{"formula": "beta-B2O3", "sg": "Cmc21", "xc": "r2SCAN+rVV10", "lowest optical phonon frequency [cm-1]": 301, "wavenumber of the highest vibrational mode at the Brillouin zone center with TO–LO splitting [cm-1]": 1540, "total bandwidth of hyperbolic dispersion [cm-1]": 649, "wavenumber of the lowest infrared-active vibration [cm-1]": 602}
{"formula": "β-gallium oxide hydroxide", "xc": "r²SCAN", "density ρ [g/cm³]": 5.40, "experimental value": "GaO(OH) (orthorhombic, Pnma): density 5.2 g/cm³"}
{"formula": "Au2LaK2Se2", "sg": "R-3m", "xc": "r²SCAN", "net magnetization [Bohr magnetons per atom]": 0.00}
{"formula": "NbLiK2O4", "sg": "C2/m", "xc": "G₀W₀@r2SCAN (with r2SCAN's spin-orbit coupling added)", "theoretical direct QP gap (G₀W₀+SOC) [eV]": 6.78, "theoretical Eg,dir − Eg (G0W0+SOC) [eV]": 0.00}
{"formula": "Al2K2Sb2O7", "sg": "P-3m1", "xc": "r²SCAN", "average electron effective mass [m₀]": 0.72}
{"formula": "Ba2LuNbO6", "sg": "Fm-3m", "xc": "r²SCAN", "average electron effective mass [m₀]": 0.76}
{"formula": "ZnBeLi2P2", "sg": "P4/nmm", "xc": "HSE06", "theoretical smallest direct band-gap energy Eg,dir [eV]": 1.71}
{"formula": "Na2KBN2", "sg": "I4/mmm", "xc": "r2SCAN's bands fitted to HSE06's (with spin-orbit coupling)", "input bandgap (HSE06+SOC) [eV]": 3.05}